We ran r2SCAN+rVV10 on a free-standing (100) film of 6 cation layers cut from antipolar orthorhombic (Pbca) ZrO2 (indexed on a 10.1 × 5.3 × 5.1 Å cell, with 2 × (O added as a peroxide) on each face per 27 Å² cell) (remark: not checked against measurements) and found that its mean nearest-neighbor cation–anion distance in cation layer 1 from the surface (two-face average) is 2.117 Å, its mean nearest-neighbor cation–anion distance in cation layer 2 from the surface (two-face average) is 2.148 Å and its mean nearest-neighbor cation–anion distance in cation layer 3 from the surface (two-face average) is 2.149 Å. When a t-HfO2 (110) slab in vacuum (P42/nmc, 3 cation layers) (hkl relative to a 3.6 Å × 3.6 Å × 5.2 Å cell, unpassivated) is calculated with r2SCAN+rVV10 (remark: not checked against measurements; the film left that phase as it relaxed, and what it became depends on the search), the mean nearest-neighbor cation–anion distance in cation layer 1 from the surface (two-face average) is 2.029 Å and the mean nearest-neighbor cation–anion distance in cation layer 2 from the surface (two-face average) is 2.061 Å. When a free-standing (010) film of 3 cation layers cut from polar orthorhombic (Pca21) Hf0.5Zr0.5O2 (polar axis c, Hf and Zr in alternate planes, bare) is calculated with r2SCAN+rVV10 (remark: not checked against measurements; it may have no barrier to the lower form; only metastable), the ⟨d_bond⟩ in cation layer 1 from the higher-E_vac face is 2.046 Å, the ⟨d_bond⟩ in cation layer 2 from the higher-E_vac face is 2.137 Å and the ⟨d_bond⟩ in cation layer 3 from the higher-E_vac face is 2.078 Å.